bilayer of GaSe-type In2SSe (S-In-In-Se from the bottom) in AbbA CbbC stacking, sites lettered from the bottom, anions in capitals by optB86b-vdW (remark: not checked against measurements) => electrostatic potential step (vacuum above minus below) 404.4 mV, interlayer shear mode of rigid layers 14.9 cm-1, interlayer breathing mode of rigid layers 23.6 cm-1
bilayer of WSiGeN4 (N-Ge-N-W-N-Si-N from the bottom) on WSi2N4 in AbBcBbA AcCbCcA stacking, sites lettered from the bottom, anions in capitals, strained to a common lattice by HSE06-D3(BJ) on r2SCAN+rVV10 geometries (remark: not checked against measurements) => electrostatic potential step (vacuum above minus below) 557.9 mV
HfSSe (Se-Hf-S from the top) on SnS₂ halfway between AbC AbC and AbC BcA stacking, sites lettered from the bottom, anions in capitals, strained to a common lattice by rev-vdW-DF2 (remark: not checked against measurements) => electrostatic potential step (vacuum above minus below) 32.6 mV
bilayer of GaSe-type GaInTe2 (Te-Ga-In-Te from the bottom) in AbbA AccA stacking, sites lettered from the bottom, anions in capitals by rev-vdW-DF2 (remark: not checked against measurements) => electrostatic potential step (vacuum above minus below) -130.4 mV
a bilayer of SnSSe (S-Sn-Se from the bottom) on SnSe2 midway between AbC AbC and AbC BcA stacking, sites lettered from the bottom, anions in capitals, strained to a common lattice by rev-vdW-DF2 (remark: not checked against measurements) => electrostatic potential step (vacuum above minus below) 230.4 mV
vertically stacked bilayer of PtSSe over SnS₂ (PtSSe ordered S-Pt-Se from below) in AbC CbA stacking, sites lettered from the bottom, anions in capitals, strained to a common lattice by optB86b-vdW (remark: not checked against measurements) => electrostatic potential step (vacuum above minus below) 658.6 mV
Janus WSSe homobilayer with atomic sequence S-W-Se-Se-W-S and stacking sequence AbA BcB from bottom to top, under a vertical pressure of 1 GPa, sites lettered from the bottom, anions in capitals by rev-vdW-DF2 (remark: not checked against measurements) => electrostatic potential step (vacuum above minus below) -51.4 mV, interlayer shear mode of rigid layers 18.1 cm-1, interlayer breathing mode of rigid layers 32.0 cm-1, splitting of the top two valence bands at K 67 meV, mean electrostatic potential at the upper layer's atoms minus the lower's -48.7 mV
a bilayer of HfSSe (Se-Hf-S from the bottom) on GaSe midway between AbbA BcA and AbbA CaB stacking, sites lettered from the bottom, anions in capitals, strained to a common lattice by rev-vdW-DF2 (remark: not checked against measurements) => electrostatic potential step (vacuum above minus below) 4.5 mV
antiparallel bilayer of CdI2-type ZnBr2 on ZrS2 midway between AbC AcB and AbC BaC stacking, sites lettered from the bottom, anions in capitals, strained to a common lattice by HSE06-D3(BJ) on r2SCAN+rVV10 geometries (remark: not checked against measurements) => electrostatic potential step (vacuum above minus below) 60.3 mV
bilayer of GaSe-type Ga2SSe (S-Ga-Ga-Se from the bottom) on GaS in AbbA BccB stacking, sites lettered from the bottom, anions in capitals, strained to a common lattice by optB86b-vdW (remark: not checked against measurements) => electrostatic potential step (vacuum above minus below) 238.2 mV, interlayer shear mode of rigid layers 15.8 cm-1, interlayer breathing mode of rigid layers 28.9 cm-1
bilayer of GaSe-type Ga2SSe (Se-Ga-Ga-S from the bottom) on GaSe in AbbA BaaB stacking, sites lettered from the bottom, anions in capitals, strained to a common lattice by rev-vdW-DF2 (remark: not checked against measurements) => electrostatic potential step (vacuum above minus below) -265.8 mV, interlayer shear mode of rigid layers 12.9 cm-1, interlayer breathing mode of rigid layers 26.4 cm-1
antiparallel CdCl₂/ZrSe₂ heterobilayer (CdCl₂ on top) at the midpoint between the AbC AcB and AbC BaC stackings, sites lettered from the bottom, anions in capitals, strained to a common lattice by optB86b-vdW (remark: not checked against measurements) => electrostatic potential step (vacuum above minus below) 61.9 mV